First-principles data

With r2SCAN meta-GGA, we obtain for Y3RuGe2 (Pnma) a Vzz at the Ru nucleus of 14.4 ×10²¹ V/m², an EFG asymmetry (Ru) of 0.38, an abs(CQ) for Ru of 160 MHz and a highest NQR transition frequency for Ru of 46.6 MHz.

Calculations on VTaCa2O6 (No. 2) with r2SCAN+U yield a Vzz at the Ca nucleus of -2.51 ×10²¹ V/m², an EFG asymmetry (Ca) of 0.41, an abs(CQ) for Ca of 2.48 MHz, a highest NQR transition frequency for Ca of 0.522 MHz, a Vzz at the Ta nucleus of -7.43 ×10²¹ V/m² and an EFG asymmetry (Ta) of 0.22.

Calculations on VAmSrO4 (No. 107) with r2SCAN+U yield a Vzz at the Sr nucleus of -4.24 ×10²¹ V/m², an EFG asymmetry (Sr) of 0.00, an abs(CQ) for Sr of 31.3 MHz, a highest NQR transition frequency for Sr of 5.22 MHz and a Vzz at the V nucleus of 0.03 ×10²¹ V/m².

With r2SCAN+U+rVV10, we obtain for W2OF8 (No. 13) a Vzz at the O nucleus of 2.26 ×10²¹ V/m², an EFG asymmetry (O) of 0.77, an abs(CQ) for O of 1.40 MHz and a highest NQR transition frequency for O of 0.385 MHz.